Simulation summary

HSE06+SOC gives p-type transport in 1T-ZrS2 a thermopower S with 1e+18 carriers/cm³ at 600 K of 638 μV K⁻¹, a thermopower S with 1e+19 carriers/cm³ at 600 K of 440 μV K⁻¹, a thermopower S with 1e+20 carriers/cm³ at 600 K of 243 μV K⁻¹ and a thermopower S with 1e+21 carriers/cm³ at 600 K of 88 μV K⁻¹.
r2SCAN+SOC gives conduction-band electrons in BaPtP2O8 (space group C2/m) a thermopower S with 1e+18 carriers/cm³ at 600 K of -759 μV K⁻¹, a thermopower S with 1e+19 carriers/cm³ at 600 K of -560 μV K⁻¹, a thermopower S with 1e+20 carriers/cm³ at 600 K of -362 μV K⁻¹ and a thermopower S with 1e+21 carriers/cm³ at 600 K of -164 μV K⁻¹.
HSE06+SOC gives p-type transport in AlAuTe2 (space group Ibam) a thermopower S with 1e+18 carriers/cm³ at 600 K of 482 μV K⁻¹, a thermopower S with 1e+19 carriers/cm³ at 600 K of 287 μV K⁻¹, a thermopower S with 1e+20 carriers/cm³ at 600 K of 121 μV K⁻¹ and a thermopower S with 1e+21 carriers/cm³ at 600 K of 48 μV K⁻¹.
r2SCAN+SOC predicts that conduction-band electrons in TiSc3Ag3S8 (space group R-3m) (remark: The undoped crystal's own electrons and holes change the coefficient by 10 μV/K or more up to 10¹⁸ per cm³ at 600 K and up to 10¹⁹ at 900 K, and the second set's often at heavier doping and lower temperature too. Those values, of which some even have their sign reversed, hang on the gap, and on giving electrons and holes the same relaxation time. r2SCAN usually makes a gap too narrow. HSE06 gives these bands a gap of 1.61 eV) has a thermopower S with 1e+18 carriers/cm³ at 600 K of -749 μV K⁻¹, a thermopower S with 1e+19 carriers/cm³ at 600 K of -584 μV K⁻¹, a thermopower S with 1e+20 carriers/cm³ at 600 K of -386 μV K⁻¹ and a thermopower S with 1e+21 carriers/cm³ at 600 K of -189 μV K⁻¹.
HSE06+SOC predicts that p-type transport in Bi2Ni2HfMg (space group I-42d) has a thermopower S with 1e+18 carriers/cm³ at 600 K of 74 μV K⁻¹, a thermopower S with 1e+19 carriers/cm³ at 600 K of 192 μV K⁻¹ and a thermopower S with 1e+20 carriers/cm³ at 600 K of 118 μV K⁻¹.
r2SCAN+SOC gives conduction-band electrons in Bi4Te5Se (space group C2/m) (remark: The undoped crystal's own electrons and holes change the coefficient by 10 μV/K or more up to 10²⁰ per cm³ at 300 K, up to 10²⁰ at 600 K and up to 10²¹ at 900 K, and the second set's often at heavier doping and lower temperature too. Those values hang on the overlap, and on giving electrons and holes the same relaxation time. r2SCAN can close a real gap. HSE06 gives these bands no gap) a thermopower S with 1e+18 carriers/cm³ at 600 K of -29 μV K⁻¹, a thermopower S with 1e+19 carriers/cm³ at 600 K of -29 μV K⁻¹, a thermopower S with 1e+20 carriers/cm³ at 600 K of -34 μV K⁻¹ and a thermopower S with 1e+21 carriers/cm³ at 600 K of -53 μV K⁻¹.
r2SCAN+SOC predicts that electrons in BaAl2O(BO3)2 (space group R32) has a thermopower S with 1e+18 carriers/cm³ at 600 K of -505 μV K⁻¹, a thermopower S with 1e+19 carriers/cm³ at 600 K of -309 μV K⁻¹ and a thermopower S with 1e+20 carriers/cm³ at 600 K of -132 μV K⁻¹.
r2SCAN+SOC gives p-type transport in C2H8Li2N10O3 (space group P-1) (remark: The holes are so heavy that they may hop rather than move in bands, which the calculation assumes) a thermopower S with 1e+18 carriers/cm³ at 600 K of 750 μV K⁻¹, a thermopower S with 1e+19 carriers/cm³ at 600 K of 551 μV K⁻¹, a thermopower S with 1e+20 carriers/cm³ at 600 K of 352 μV K⁻¹ and a thermopower S with 1e+21 carriers/cm³ at 600 K of 142 μV K⁻¹.